DFT results

Task: estimate the PBEsol+U+SOC result for Pu2O2ICl (space group P4mm).
Answer: net magnetic moment 1.56 μB per atom

Q: What does optB88-vdW give for Ga5SiP2As3Sb (space group Cm) (far pair) (remark: doubtful: it includes the strain energy of another functional's geometry)?
A: The interaction energy of the pair (negative for attraction) is -0.083 eV.

Task: estimate the HSE06 result for a sheet of Hf2SiAsTe2 (remark: doubtful).
Answer: density of states within about 0.4 eV of the Fermi level 0.206 states/eV per atom

Q: What does AM05 give for NbSi4C5 (space group P3m1)?
A: The density of states within about 0.4 eV of the Fermi level is 0.239 states/eV per atom.

Task: estimate the HSE06 result for a (010)-oriented surface of BaSI (space group C2/m) (slab thickness = 9.5 Å).
Answer: theoretical band gap 2.58 eV

Q: What does r2SCAN+D3(BJ) give for Sb_{Te} in 1T-silicon ditelluride (space group P-3m1) (1/36 substitution) (remark: doubtful)?
A: The substitution energy is 0.75 eV.

Q: What does r2SCAN+D3(BJ) give for WMo2ReS8 (space group Cm)?
A: The lattice constant a is 12.33 Å, the lattice constant b is 3.210 Å, the lattice constant c is 10.96 Å, the density is 6.332 g/cm³, the mean distance to the nearest neighbour is 2.393 Å and the β of the conventional cell is 98.31 °.

Task: estimate the LDA result for neutral N_{i} in HfPdZn4 (space group P6/mmm) (calculated in a cell of 36 atoms).
Answer: density of states within about 0.4 eV of the Fermi level 0.336 states/eV per atom

Q: What does MS1 give for neutral Ca_{Au} (next to 10 Au and 2 Ca) in CaAu7 (space group Fm-3m) (Ca-rich limit, 32-atom supercell) (remark: doubtful: it includes the strain energy of another functional's geometry)?
A: The formation energy is -1.45 eV.

Task: estimate the LDA result for Sb_{Te} in Ra2TeF2 (space group I4/mmm) (1/5 substitution) (remark: doubtful: the cell's symmetry or starting geometry may have kept it from a lower structure).
Answer: substitution energy 2.45 eV

Q: What does SevenNet-0 (machine-learned potential) give for Ba6Os2N6O (space group R-3)?
A: The volume is 22.6 Å³ per atom.

Task: estimate the HSE06 result for Lu substituting for Ba in Ruddlesden-Popper Ba2ZrO4 (space group I4/mmm) (1 in 10) (remark: doubtful: the k-mesh, or the interpolation on it, may be too coarse).
Answer: theoretical widest gap near the Fermi level 4.496 eV, net spin moment of the cell 0.500 μB and largest spin moment on one atom 0.046 μB

Q: What does r2SCAN give for a (11-20)-oriented surface of Ru2Co2NiAl5 (space group R-3m) (slab thickness = 4.1 Å) (remark: doubtful)?
A: The work function is 4.69 eV.

Q: What does HSE06 give for neutral Vac_{Ga} (next to 1 N) in Ga3NP2 (space group Imm2) (30-atom supercell, referenced to the pure elements) (remark: doubtful: it includes the strain energy of another functional's geometry)?
A: The formation energy is 4.66 eV.

Q: What does optB86b-vdW give for S substituting for Se (8-fold site) in Pd3Se2 (space group Cmcm) (1 in 12) (remark: doubtful: it includes the strain energy of another functional's geometry)?
A: The substitution energy is 0.08 eV.

Q: What does HSE06+D3(BJ) give for Ge substituting for Sn (site 1 of 3) in Sn5S8Se2 (space group P-3m1) (1 in 15)?
A: The substitution energy is 0.92 eV.